Computed values

A neutral tellurium monovacancy (site 3 of 5) in Te5Ti3 in P-1 (32-atom cell, Te-rich) was studied in r²SCAN, where its formation energy equals 2.89 eV.

The (11-20) surface of TiPdGe in P63mc (8.4 Å film) was studied in HSE (remark: doubtful: the average over energy may be far from the value at the Fermi level itself, and can even change the other way), where its density of states within about 0.2 eV of the Fermi level equals 0.312 states/eV per atom.

Chromium substituting for platinum in PtSe2Te2Zr in P-3m1 (1 in 4) was studied in r²SCAN, where its density of states within about 0.4 eV of the Fermi level equals 0.288 states/eV per atom, its spin polarisation near the Fermi level equals 7.40 %, its net spin moment of the cell equals 2.705 μB and its largest spin moment on one atom equals 3.075 μB.

Arsenic substituting for tin (site 3 of 8) in ordered Sn0.5Ge0.4375Si0.0625 in P1 (1 in 16) was studied in SevenNet-l3i5 (machine-learned potential), where its substitution energy equals 0.28 eV.